Computed values

AlPd₅Zn₄ in P4/mmm, no. 123 | DFT-PBEsol | formation energy: -0.64 eV/atom
C₈H₂₄Cl₂CuN₄O₈ in P1̄, no. 2 | HSE06+D3(BJ) (remark: doubtful: it includes the strain energy of another functional's geometry) | formation energy: -0.21 eV/atom
CoPtRuV in Pmmm, no. 47 | hybrid DFT (HSE06) | formation energy: -0.18 eV/atom
CdAl2O4 in R3m | r²SCAN+D3(BJ) | formation energy: -2.68 eV/atom [expt.: CdAl2O4 (phase not stated): formation enthalpy -458.8 kcal/mol (298 K)]
ordered La₂Y₂Sn₀.₅Ge₁.₅O in Amm2, no. 38 | DFT (r2SCAN) | formation energy: -1.60 eV/atom
Cu₂HgSeSiTe₃ in Cc, no. 9 | hybrid DFT (HSE06) (remark: doubtful: it includes the strain energy of another functional's geometry) | formation energy: -0.16 eV/atom
AgAlCoCu in Pmmm, no. 47 | DFT (r2SCAN) (remark: doubtful: a missing or small moment may come from starting with too little spin, or none) | formation energy: 0.05 eV/atom
CoCrFe₆Ni₆Pt₂ in Cm, no. 8 | DFT-PBEsol (remark: doubtful) | formation energy: -0.02 eV/atom
KN₂P in Fd3̄m, no. 227 | DFT (r2SCAN) (remark: doubtful: two programs disagree under PBEsol) | formation energy: -0.73 eV/atom
ordered InSe₀.₅S₀.₅ in P2₁/m, no. 11 | DFT (LDA) | formation energy: -0.54 eV/atom
AsBaY in I4/mmm, no. 139 | PET-MAD-S 1.6 (machine-learned potential) | formation energy: -1.12 eV/atom
Al₃BN₂P₂ in P3m1, no. 156 | vdW-DF2 | formation energy: -0.82 eV/atom
Fe5Ni6Ge in Immm | SOGGA11 (remark: doubtful: it includes the strain energy of another functional's geometry) | formation energy: -0.06 eV/atom
BaCaHgP₂ in P1, no. 1, P1 chemical order, 57% hetero-pairs | DFT-PBEsol | formation energy: -0.87 eV/atom
FeNi₄PdPt₂ in P4̄m2, no. 115 | DFT (r2SCAN) | formation energy: -0.14 eV/atom
ordered Sn₀.₂Ge₀.₈Se in Immm, no. 71 | WC (remark: doubtful: it includes the strain energy of another functional's geometry) | formation energy: -0.32 eV/atom
Cu₃IrMg₄ in P4/mmm, no. 123 | r²SCAN-L | formation energy: -0.18 eV/atom
Al₄Co₂CuNi in Amm2, no. 38 | PET-OMat-S (machine-learned potential) | formation energy: -0.50 eV/atom
Ni₂Ru₆Sc₃Y in R3m, no. 160 | DFT-PBEsol | formation energy: -0.37 eV/atom
Al₆NiRu₅ in Cmmm, no. 65 | PET-OMat-S (machine-learned potential) | formation energy: -0.66 eV/atom
C₃Mn₄O in R3̄m, no. 166 | DFT (r2SCAN) | formation energy: -0.38 eV/atom
Al₃Co₂Ta in P4/mmm, no. 123 | DFT-PBEsol | formation energy: -0.49 eV/atom
HgTe₆Zn₅ in P1, no. 1 | DFT (LDA) (remark: doubtful: it includes the strain energy of another functional's geometry) | formation energy: -0.21 eV/atom
Cd2HgTe3 in I4/mmm | SevenNet-l3i5 (machine-learned potential) | formation energy: -0.20 eV/atom
Ga₃W₂ in P1̄, no. 2 | RPA@r²SCAN | formation energy: 0.12 eV/atom
CuNi in Pmma, no. 51 | hybrid DFT (HSE06) (remark: doubtful: a missing or small moment may come from starting with too little spin, or none) | formation energy: 0.17 eV/atom
Ag₅Pt₃ in Cmmm, no. 65 | hybrid DFT (HSE06) (remark: doubtful: it includes the strain energy of another functional's geometry) | formation energy: 0.00 eV/atom
Fe₂Mn₇O₆ in C2/m, no. 12 | DFT-PBEsol (remark: doubtful) | formation energy: -0.97 eV/atom
CNTiV in R3m, no. 160 | DFT-PBEsol | formation energy: -1.18 eV/atom
AsGeTe₂Zr₂ in P4̄m2, no. 115 | HSE06+D3(BJ) (remark: doubtful: it includes the strain energy of another functional's geometry) | formation energy: -1.06 eV/atom
ordered Ga₀.₅In₀.₅P₀.₅As₀.₅ in I4̄m2, no. 119 | r²SCAN+D3(BJ) (remark: doubtful: it includes the strain energy of another functional's geometry) | formation energy: -0.38 eV/atom
As₂In₂ORb₂ in C2/m, no. 12 | PBEsol+D3(BJ) | formation energy: -0.77 eV/atom